DFT results

formula	system	functional	remark	lg(k_fwd/s⁻¹) at 200 °C	lg(k_fwd/s⁻¹) at 300 °C	lg(k_fwd/s⁻¹) at 400 °C
the reaction Ru(EtCp)(dmpd)* → Ru(CH3C(CH)CHC(CH2)CH3)(EtCp)* + H* on Ru(0001) precovered with 7.5 O per nm²	1.59 nm² cell, dmpd: 2,4-dimethylpentadienyl	harmonic transition-state theory on r²SCAN+rVV10//rev-vdW-DF2	the same calculation in rev-vdW-DF2 missed its lab check on clean surfaces' barriers; may be too fast, as any rise to the separated fragments isn't counted	9.8	10.4	10.8